Calculated properties

formula; case; functional; remark; result
amorphous InGaZnO_x (In/Ga/Zn molar ratio 1/4/1); "O atom (bonded to 3 Ga and 1 Zn; 2.96 Å from the defect) at interstitial H (charge -1; as H on metal; nearest metals Ga at 1.7 Å, Zn at 1.8 Å, Ga at 2.8 Å, Ga at 3.0 Å and Ga at 3.1 Å)"; DFT-r2SCAN; "such values missed their lab check; a learned potential made the glass; usually not the lowest form at this charge"; "¹⁷O C_Q 3.78 MHz; electric field gradient asymmetry parameter 0.53"
amorphous InGaZnO_x (In/Ga/Zn molar ratio 2/1/3); O atom (bonded to 1 In and 3 Zn at 1.94 to 2.21 Å), quenched, defect-free, sample ID 7; LAK on r²SCAN geometries; "such values missed their lab check; a learned potential made the glass"; ¹⁷O C_Q -2.08 MHz
amorphous Ga-Zn mixed oxide with a molar Ga-to-Zn ratio of 1:1; "O atom (of a hydroxyl; neighbours Ga at 1.83 Å (which has 4 O), Ga at 2.04 Å (5 O); H at 0.968 Å; 0.97 Å from the defect) at an O vacancy holding two H (charge +2; as one H on metal and a hydroxyl; the missing O was bonded to 2 Ga and 1 Zn; nearest metals Ga at 1.7 Å, Ga at 1.9 Å, Zn at 2.3 Å, Zn at 2.7 Å and Ga at 3.4 Å)"; HSE06 on r²SCAN geometries; "such values missed their lab check; a learned potential made the glass"; "¹⁷O C_Q 7.68 MHz; electric field gradient asymmetry parameter 0.76"
amorphous In-Ga oxide (In:Ga = 1:1); "O atom (bonded to 1 In and 2 Ga; 3.80 Å from the defect) at an O vacancy holding one H (charge +1; as H on metal; the missing O was bonded to 1 In and 2 Ga; nearest metals Ga at 1.6 Å, In at 2.1 Å, Ga at 2.1 Å, In at 3.5 Å and Ga at 3.7 Å)"; LAK on r²SCAN geometries; "such values missed their lab check; a learned potential made the glass"; ¹⁷O C_Q 4.09 MHz
amorphous In-Ga mixed oxide with a molar In-to-Ga ratio of 1:2; "O atom (bonded to 2 In and 2 Ga; 3.19 Å from the defect) at an O vacancy (charge +2; the missing O was bonded to 2 In and 1 Ga; nearest metals Ga at 2.2 Å, In at 2.5 Å, Ga at 2.5 Å, In at 2.9 Å and In at 3.5 Å)"; LAK on r²SCAN geometries; "such values missed their lab check; a learned potential made the glass"; ¹⁷O C_Q -2.78 MHz
amorphous InGaZnO_x (In/Ga/Zn molar ratio 2/3/1); "O atom (bonded to 2 Ga and 1 Zn; 2.88 Å from the defect) at an O vacancy holding two H (charge 0; as two H on metals; the missing O was bonded to 1 In and 2 Ga; nearest metals In at 1.9 Å, Ga at 2.0 Å, Ga at 2.5 Å, Ga at 3.2 Å and Ga at 3.6 Å)"; DFT-r2SCAN; "such values missed their lab check; a learned potential made the glass; includes a lasting rearrangement of the glass"; "¹⁷O C_Q 5.18 MHz; electric field gradient asymmetry parameter 0.39"
amorphous In-Zn mixed oxide with a molar In-to-Zn ratio of 1:3; "O atom (bonded to 4 Zn; 3.40 Å from the defect) at interstitial H (charge -1; as a hydroxyl; nearest metals In at 2.5 Å, Zn at 2.5 Å, Zn at 2.6 Å, Zn at 2.6 Å and Zn at 2.7 Å)"; DFT-r2SCAN; "such values missed their lab check; a learned potential made the glass; it may ionize in a larger cell; metals trap two of the electrons, and in HSE06 such forms are almost never as stable as charge +1; includes a lasting rearrangement of the glass"; "¹⁷O C_Q 1.56 MHz; electric field gradient asymmetry parameter 0.11"
amorphous In-Ga oxide (In:Ga = 2:1); "O atom (bonded to 3 In and 1 Ga; 3.00 Å from the defect) at an O vacancy (charge 0; the missing O was bonded to 1 In and 2 Ga; nearest metals Ga at 1.5 Å, In at 2.1 Å, Ga at 2.1 Å, In at 3.0 Å and In at 3.5 Å)"; DFT-r2SCAN; "such values missed their lab check; a learned potential made the glass"; "¹⁷O C_Q -2.55 MHz; electric field gradient asymmetry parameter 0.86"
amorphous In-Zn mixed oxide with a molar In-to-Zn ratio of 1:1; "O atom (bonded to 2 In and 1 Zn; to 2 In and 2 Zn without the defect; 1.78 Å from the defect) at an O vacancy (charge +2; the missing O was bonded to 1 In and 2 Zn; nearest metals Zn at 2.0 Å, In at 2.1 Å, Zn at 2.4 Å, Zn at 3.4 Å and Zn at 3.4 Å)"; LAK on r²SCAN geometries; "such values missed their lab check; a learned potential made the glass; includes a lasting rearrangement of the glass"; ¹⁷O C_Q 3.85 MHz
amorphous InGaZnO_x (In/Ga/Zn molar ratio 3/2/1); O atom (bonded to 2 In, 1 Ga and 1 Zn at 1.91 to 2.24 Å), quenched, defect-free, sample ID 4; r²SCAN with semicore states; "such values missed their lab check; a learned potential made the glass"; ¹⁷O C_Q 3.27 MHz
amorphous InGaZnO_x (In/Ga/Zn molar ratio 3/1/2); "O atom (bonded to 2 In and 1 Ga; 3.32 Å from the defect) at an O vacancy (charge 0; the missing O was bonded to 1 In and 2 Zn; nearest metals Zn at 1.7 Å, Zn at 1.8 Å, In at 1.8 Å, In at 3.2 Å and Ga at 3.5 Å)"; HSE06 on r²SCAN geometries; "such values missed their lab check; a learned potential made the glass"; ¹⁷O C_Q 4.90 MHz
amorphous In-Zn mixed oxide with a molar In-to-Zn ratio of 5:1; "O atom (bonded to 3 In and 1 Zn; to 3 In without the defect; 2.66 Å from the defect) at interstitial H (charge -1; as H on metal; nearest metals In at 1.8 Å, In at 1.9 Å, In at 3.0 Å, In at 3.5 Å and Zn at 3.6 Å)"; HSE06 on r²SCAN geometries; "such values missed their lab check; a learned potential made the glass; usually not the lowest form at this charge"; ¹⁷O C_Q 2.97 MHz